Calculated properties

reaction of RuH3F2 with H2 to form RuH4F and HF in the gas phase by ωB97X-D3(BJ) → Ru-F distance (reacting bond in the first reactant) 1.89 Å, Ru-F Mayer bond order (reacting bond in the first reactant) 0.75, Hirshfeld charge on the Ru in the first reactant 0.59 e, H-H distance (reacting bond in the second reactant) 0.76 Å, H-H Mayer bond order (reacting bond in the second reactant) 1.00
transition structure for formation of RuOClF3 and BCl2F via gas-phase ligand exchange of RuOF4 with BCl3, singlet PES by ωB97X-D3(BJ) → Ru-F distance (breaking bond) 1.94 Å, Ru-F Mayer bond order (breaking bond) 0.54, B-Cl distance (breaking bond) 1.84 Å, B-Cl Mayer bond order (breaking bond) 0.99, Ru-Cl distance (forming bond) 2.74 Å, Ru-Cl Mayer bond order (forming bond) 0.41
post-reaction complex of the ligand exchange RuF5 + TiCl4 → RuClF4 + TiCl3F in the gas phase, spin multiplicity 4 by ωB97X-D3(BJ) → Ru-F distance (bond that the reaction breaks) 4.38 Å, Ru-F Mayer bond order (bond that the reaction breaks) 0.00, Ti-Cl distance (bond that the reaction breaks) 4.95 Å, Ti-Cl Mayer bond order (bond that the reaction breaks) 0.00, Ru-Cl distance (bond that the reaction forms) 2.18 Å, Ru-Cl Mayer bond order (bond that the reaction forms) 1.19